Calculated properties

| crystal | symmetry | system | theory | remark | surface energy [J/m²] |
|---|---|---|---|---|---|
| ZrSi2 | Cmcm | (001) surface, 3.7 Å film | r2SCAN+rVV10 | doubtful: it includes the strain energy of another functional's geometry | 1.8 |
| (100)-oriented ordered Si₀.₅Ge₀.₅O₂ surface | P2₁, no. 4 | 4.4-Å-thick slab | SevenNet-0 (machine-learned potential) | - | 0.4 |
| CdZrCSe | P3m1 | (11-20) surface, 4.0 Å film | LDA | doubtful: it includes the strain energy of another functional's geometry | 0.8 |
| (112̄0)-oriented ZrRuN₂ surface | R3̄m, no. 166 | 6.6-Å-thick slab | PET-OMat-S (machine-learned potential) | - | 2.4 |